Computed values

When N on Se's site in free-standing monolayer 1T-PtSe2 is calculated with rev-vdW-DF2 (remark: not checked against measurements), the formation enthalpy of the neutral defect with respect to N2(g) and Se(s) is 3.10 eV.
We ran transition-state theory on r2SCAN+rVV10 on the reaction [C6H13S]* + Ru(EtCp)2 → EtCp* + [C6H13S]Ru(EtCp) (Ru(EtCp)2 = bis(ethylcyclopentadienyl)ruthenium) at a full inhibitor layer of hexanethiol (bound by HexSH → C6H13S* + ½ H2; 6.1 per nm²), less one molecule per cell, on clean copper (111) surface (surface cell area 1.48 nm², p = 10 Pa) (remark: not checked against measurements; a lower path may exist; an inhibitor lifts off the surface, over an unknown barrier; from a constrained structure, not a true saddle; the final products' energy is unknown; with estimated vibrations) and found that its log₁₀ of the net reaction rate per surface site (s⁻¹) at 150 °C, side reactions ignored is -64.6, its log₁₀ of the net reaction rate per surface site (s⁻¹) at 250 °C, side reactions ignored is -52.4 and its log₁₀ of the net reaction rate per surface site (s⁻¹) at 350 °C, side reactions ignored is -44.0.
When the gas-phase reaction As(OiPr)3 → As(OH)(OiPr)2 + propene is calculated with r2SCAN-D4//PBE0-D3(BJ) (remark: not checked against measurements), the single-step enthalpy barrier at 298 K is 219.7 kJ mol⁻¹.
When polar orthorhombic (Pca21) Hf0.5Zr0.5O2 with Gd on 6.25% of the cation sites and compensating vacancies on 1.56% of the O sites ((001) film at +2% biaxial strain, one quasi-random Hf15Zr15Gd2O63 cell, single domain, axis 1 the long one and 3 along the polarization as counted from fluorite) is calculated with GGA-PBEsol (remark: not checked against measurements), the e33 piezoelectric coefficient is -1.97 C m⁻², the e31 piezoelectric coefficient is -2.61 C m⁻², the e32 piezoelectric coefficient is -1.86 C m⁻², the e15 piezoelectric coefficient is -0.53 C m⁻² and the e24 piezoelectric coefficient is 0.50 C m⁻².
We ran GGA-PBEsol on the band of the umbrella of CH3 bonded to N (4 modes per cell) at the reacting site after the step O-H* + HfCp(NMe2)3 → O-Hf(C5H5)(NMe2)2* + HNMe2 on (101)-oriented alpha-cristobalite SiO2 with 4.9 Q3 Si-OH surface sites per nm² (1.6 nm² supercell) (remark: such values missed their lab check in r2SCAN+rVV10; the product may have lower forms) and found that its intensity-weighted band centre (harmonic) is 1382 cm-1.
We ran ωB97M-V//r2SCAN+rVV10 on SiMe4 adsorbed on Si0.5Ge0.5(100)-(2×1), with one Cl on each dimer atom (undissociated, 0.82 molecules/nm²) (remark: not checked against measurements; one random arrangement of the alloy) and found that its ΔE_ads (negative means binding) is -0.32 eV.
When an In atom (neighbours O at 2.09, 2.11, 2.13, 2.13 and 2.16 Å; nearest metal In at 3.28 Å; 4.83 Å from the defect) at an O vacancy (charge +1; the missing O was bonded to 1 In and 2 Zn; nearest metals In at 1.7 Å, Zn at 2.1 Å, Zn at 2.7 Å, In at 3.6 Å and In at 3.6 Å) in amorphous In-Zn oxide (In:Zn = 5:1) is calculated with r²SCAN (remark: a learned potential made the glass; this form is never the stable one in HSE06), the s-orbital spin population in the atom's PAW sphere is 0.004 electrons, the atomic p spin population (PAW sphere) is 0.003 electrons and the d-projected spin population within the atomic PAW sphere is 0.002 electrons.
When a Zn atom (bonded to 5 O; 3.92 Å from the defect) at an O vacancy holding one H (charge -1; as H on metal; the missing O was bonded to 1 In and 3 Zn; nearest metals In at 1.4 Å, Zn at 2.2 Å, Zn at 2.4 Å, Zn at 3.0 Å and In at 3.2 Å) in amorphous InGaZnO4 is calculated with HSE06 on r2SCAN geometries (remark: such values missed their lab check; a learned potential made the glass; metals trap two of the electrons, and in HSE06 such forms are almost never as stable as charge +1; includes a lasting rearrangement of the glass), the zinc-67 quadrupolar coupling C_Q is 26.3 MHz.
When TiO2 with a rutile-type crystal structure ((101) film at -0.5% biaxial strain, space group P21/c, the ideal rutile cell's axes, single domain at 0 K and fixed strain) is calculated with LDA (remark: the same calculation in r2SCAN+rVV10 missed its lab check; functionals disagree over twofold along one direction; undoped rutile TiO2 comes out much too soft), the average static dielectric constant is 212, the static εr perpendicular to the film surface is 271, the static dielectric tensor component εaa is 179, the static relative permittivity along the b axis is 173 and the static k value in the c direction is 283.
We ran rev-vdW-DF2 on Hf(N(CH3)2)3Cp(NH) adsorbed on Hf/N-terminated HfN(100) and found that its maximum C–C bond distance in the adsorbate is 1.42 Å.
We ran LAK on r2SCAN geometries on an O atom (bonded to 1 In, 1 Ga and 2 Zn; 3.94 Å from the defect) at interstitial H (charge +1; as a hydroxyl; nearest metals Zn at 2.3 Å, In at 2.6 Å, In at 2.7 Å, In at 2.8 Å and In at 2.9 Å) in amorphous In-Ga-Zn-O (In:Ga:Zn = 5:1:3) (remark: such values missed their lab check; a learned potential made the glass; the sign means little, as η is near 1) and found that its ¹⁷O QCC (C_Q) is -2.07 MHz.
We ran r2SCAN+rVV10//rev-vdW-DF2 on the (102) facet of MoSi2 (moly disilicide) (space group I4/mmm) (outer planes as cut: Mo/Si/Si/Mo at depths of 0.0/0.4/0.8/1.2 Å, axes: 3.2 × 3.2 × 7.9 Å) (remark: not checked against measurements) and found that its electron work function is 4.1 eV. Experiment gives MoSi2 (I4/mmm) a work function of 4.73 eV.